Formula & Space group & Case & Method & Remark & Surface energy [J/m2] \\
\hline
HfZr2N4 & Cmcm & (001) surface & r2SCAN+rVV10 & - & 1.63 \\
Ca3SbN & P63/mmc & (10-10) surface & r2SCAN+rVV10 & - & 0.99 \\
F6 Ga1 K2 Li1 & Fm-3m, no. 225 & (111) slab & r²SCAN & - & 0.47 \\
Ca1 S1 Se1 Zn1 & P3m1, no. 156 & (10-10) slab & r²SCAN & - & 0.39 \\
Al4 Fe3 Mn1 & I4/mmm, no. 139 & (110) slab & r²SCAN & - & 1.74 \\
B20 RhSi & - & (110) slab & PBEsol & - & 1.84 \\
B4 C1 & Cm, no. 8 & (11-1) slab & r²SCAN & may be polar & 3.52 \\
Ba1 Ge1 Se4 Zn1 & Ama2, no. 40 & (110) slab & r²SCAN & - & 0.26 \\
Bi2 La4 Sn1 & I-42d, no. 122 & (100) slab & r2SCAN+rVV10 & - & 0.92 \\
Na2Sr2Cd15 & R-3m & (0001) surface & r²SCAN & - & 0.59 \\
N5 Ta4 & I4/m, no. 87 & (130) slab & r²SCAN & - & 1.57 \\
Al2 Ga1 P3 & Cc, no. 9 & (010) slab & r²SCAN & - & 0.96 \\
Ag2SiS3 & Cc & (110) surface & r²SCAN & - & 0.30 \\
Ge2 Sc7 Te2 & Imm2, no. 44 & (010) slab & r²SCAN & - & 0.79 \\
P1 Rb1 Sn1 & P6_3mc, no. 186 & (11-23) slab & r2SCAN+rVV10 & - & 0.58 \\
Bi2 Si1 Zn1 & P-4m2, no. 115 & (001) slab & r2SCAN+rVV10 & - & 0.44 \\
L21 Ru2FeSi & - & (110) slab & r²SCAN & - & 2.49 \\
CaPb3Se4 & Pm-3m & (310) surface & r2SCAN+rVV10 & - & 0.50 \\
La1 Te5 & Cmcm, no. 63 & (010) slab & r2SCAN+D4 & - & 0.14 \\
Ag2 Ge1 Mg1 Te4 & I-4, no. 82 & (116) slab & r²SCAN & perhaps lowered by a distortion & 0.35 \\
orthorhombic LiGaS2 & - & (100) slab & r²SCAN & - & 0.56 \\
CaMn2As2 & P-3m1 & (10-12) surface & r²SCAN & - & 0.98 \\
Bi2 Cu1 Zr6 & P-62m, no. 189 & (11-20) slab & r2SCAN+rVV10 & - & 1.67 \\
Ga3O3(AsO4) & R3m & (11-23) surface & r2SCAN+rVV10 & may be polar & 1.56 \\
Bi5 Pd3 Sr2 & Ibam, no. 72 & (101) slab & r2SCAN+rVV10 & - & 0.53 \\
AgMg2GaS4 & I-42m & (112) surface & r²SCAN & - & 0.75 \\
N5 Sc4 Zr1 & I4/mmm, no. 139 & (001) slab & r²SCAN & - & 1.47 \\
NaZn4Sb3 & P63/mmc & (20-23) surface & PBEsol & perhaps lowered by a distortion & 0.38 \\
Al2 Cu3 Pd4 & I4/mmm, no. 139 & (001) slab & PBEsol & - & 1.81 \\
Ag3 S4 Sb1 & Pmn2_1, no. 31 & (010) slab & r2SCAN+rVV10 & - & 0.29 \\
Sn1 Tl3 Zr12 & Pmmm, no. 47 & (100) slab & r²SCAN & - & 1.63 \\
HgAlSbTe & R3m & (01-18) surface & r2SCAN+rVV10 & - & 0.51 \\